Calculated properties

| compound | space group | system | functional | remark | result |
|---|---|---|---|---|---|
| tetragonal La3W2N6 | I4/mmm | - | PET-OMAD-S (machine-learned potential) | doubtful: the cell is unstable against strain in DFT | bulk modulus K 169 GPa |
| Ca2LaIr | Pnma | (010) surface, 9.6 Å film | mBEEF | doubtful: it includes the strain energy of another functional's geometry | E_surf 0.52 J/m^2 |
| hexagonal ScAuSn(10-10) | P6_3mc | slab thickness = 15.7 Å | AM05 | - | DOS within ~0.2 eV of E_F 0.370 states/eV per atom |
| trigonal Mg2CdHgSe4(11-20) | P3m1 | slab thickness = 4.3 Å | HSE06 | - | E_surf 0.27 J/m^2 |
| monoclinic MgHg6Te7 | Cm | neutral interstitial mercury (Hg_i), vs. pure elements, 42 atoms/cell | LDA | doubtful: it includes the strain energy of another functional's geometry | defect formation energy 1.01 eV |
| monoclinic Mg4Zn2S4TeSe | Cm | - | HSE06 | doubtful: it includes the strain energy of another functional's geometry | alloy formation enthalpy from the Cmc21 parent compounds Mg2ZnS2Se and Mg2ZnS2Te 4.214 meV atom⁻¹ |
| CaPtGe | P-62m | (10-10) surface, 12.1 Å film | rev-vdW-DF2 | doubtful: it includes the strain energy of another functional's geometry | E_surf 1.14 J/m^2 |
| tetragonal ZrMnGa5 | P4/mmm | - | PBEsol+DMFT | - | highest long-lived on-site d-electron moment in the paramagnetic (PM) phase 1.655 μ_B; largest unscreened (instantaneous) d-shell local moment 2.426 μ_B |
| monoclinic Ga3BNAs3(010) | Cm | slab thickness = 5.5 Å | PBEsol | doubtful: the gap is so narrow that the bands may be crossed or inverted | calculated direct band gap 0.097 eV |
| tetragonal Ba2In5Al3 | P-4m2 | neutral indium-site vacancy (V_In) (site 3 of 4), 30-atom supercell | MVS | - | DOS within ~0.4 eV of E_F 0.273 states/eV per atom |
| CaCuAl | - | thin (100)-oriented layer, slab thickness of about 14 Å, indexed in the ordered cell, Cu atoms nearest the surface replaced with Ag | r2SCAN | - | DOS within ~0.2 eV of E_F 0.410 states/eV per atom |
| TaMnGa2 | P4/mmm | neutral He interstitial, 32-atom cell, from the pure elements | PET-OMat-S (machine-learned potential) | - | defect formation energy 6.22 eV |
| PtAl3 | Cmcm | neutral Pt vacancy, 32-atom cell, Al-rich | HSE06 | doubtful: it includes the strain energy of another functional's geometry | defect formation energy 1.24 eV |
| monoclinic WMoS2Te2 | P2/m | - | rVV10 | doubtful: the gap is so narrow that the bands may be inverted | m_e* 1.20 m₀ |
| monoclinic VFe2Pd2Pt4 | Cm | - | BEEF-vdW | doubtful | net magnetization 0.63 μ_B/atom |
| Sc2ZnAl3 | Pmm2 | neutral Sc vacancy (next to 10 Al, 2 Sc and 2 Zn), 36-atom cell, from the pure elements | TM | doubtful: it includes the strain energy of another functional's geometry | defect formation energy 3.34 eV |
| trigonal Nb3MoCo8 | P3m1 | copper substitutional on cobalt (Cu_Co) (site 4 of 4), 12.5% Cu doping | PBEsol+SOC | - | DOS within ~0.4 eV of E_F 1.508 states/eV per atom; cell spin magnetic moment 6.66 μ_B; largest local spin magnetic moment μ_spin 1.215 μ_B; largest single-atom μ_orb (magnitude) 0.073 μ_B |
| Sc3Ir2Cu | P4/mmm | neutral Sc-on-Ir antisite, 24-atom cell | optB88-vdW | - | DOS within ~0.4 eV of E_F 0.664 states/eV per atom |
| orthorhombic LiH2AsOF6 | Imma | neutral lithium-site vacancy (V_Li), 44-atom supercell | r2SCAN+rVV10 | doubtful: differences from other cells or methods may come from unequal k-meshes, smearings or other settings | largest local spin magnetic moment μ_spin 0.196 μ_B |
| orthorhombic Al3BP3As | Pmm2 | tin substitutional on phosphorus (Sn_P) (next to 2 Al and 2 B), substitution level 1/12 | HSE06 | - | calculated largest eigenvalue gap in the neighborhood of the Fermi level 0.498 eV; calculated energy separation between the highest filled and lowest empty states 0.498 eV; cell spin magnetic moment 1 μ_B; largest local spin magnetic moment μ_spin 0.134 μ_B |
| tetragonal V5MnFe4 | P4/mmm | - | PBEsol | - | DOS within ~0.2 eV of E_F 1.192 states/eV per atom; electron spin polarization in an energy window around E_F 57.01 %; largest local spin magnetic moment μ_spin 0.952 μ_B |
| Z-phase NbCrN | - | selenium substitutional on nitrogen (Se_N), substitution level 1/8 | r2SCAN | - | DOS within ~0.4 eV of E_F 0.413 states/eV per atom |
| monoclinic V3S4(110) | C2/m | slab thickness = 6.1 Å | LDA | not the ground state; doubtful: it includes the strain energy of another functional's geometry | E_surf 1.30 J/m^2 |
| cubic MgIrPtZn | F-43m | - | r2SCAN | - | DOS within ~0.4 eV of E_F 0.276 states/eV per atom |
| trigonal AuSnAs(11-20) | P3m1 | slab thickness = 3.9 Å | HSE06 | doubtful: it includes the strain energy of another functional's geometry | E_surf 0.51 J/m^2 |
| Sn2In3AuS8 | R3m | - | TM | - | DOS within ~0.4 eV of E_F 0.106 states/eV per atom |
| tetragonal La2Ag3InAl4 | P-4m2 | gold substitutional on silver (Au_Ag) (5-fold site), substitution level 1/12 | r2SCAN | - | substitution energy E_sub -1.27 eV |
| HfZrAg2 | - | thin (110)-oriented layer, t ≈ 7 Å, outermost Zr atoms replaced with Ti | PBEsol | - | electron work function 4.11 eV |
| orthorhombic La2Ni3Pd4 | Fmmm | - | HSE06 | - | formation energy per atom -0.58 eV per atom |
| orthorhombic FeRu3CoNi2 | Amm2 | - | PET-OMat-S (machine-learned potential) | - | bulk modulus K 186 GPa |
| orthorhombic BaMgSi | Pnma | - | B3PW91 | - | calculated largest eigenvalue gap in the neighborhood of the Fermi level 0.788 eV; calculated energy separation between the highest filled and lowest empty states 0.788 eV |
| tetragonal RbSrSb(100) | P4/nmm | slab thickness = 8.4 Å | PBEsol | - | calculated energy gap 0.63 eV |